Computed values

formula, case, functional, remark, "log₁₀ of the net reaction rate per surface site (s⁻¹) at 150 °C, side reactions ignored", "log₁₀ of the net reaction rate per surface site (s⁻¹) at 250 °C, side reactions ignored", "log₁₀ of the net reaction rate per surface site (s⁻¹) at 350 °C, side reactions ignored"
amorphous HfO2 with 6.7 OH per nm², "reaction [C7H8N]* + HfCl4 → Cl* + [C7H8N]HfCl3 at a full inhibitor layer of p-toluidine (bound by toluidine + OH* → C7H8N* + H2O; 4.2 per nm²), 1.19 nm² cell, gas at 10 Pa", transition-state theory on r2SCAN+rVV10, not checked against measurements; an unconfirmed saddle; one patch of a glass that a learned potential made; with estimated vibrations, -11.8, -9.8, -8.5